Computed values

compound; symmetry; functional; absorptive part of the interband relative permittivity at 3 eV; absorptive part of the interband relative permittivity at 5 eV
Cu2AuAlSe4; I-42m; DFT-r2SCAN; 0.75; 10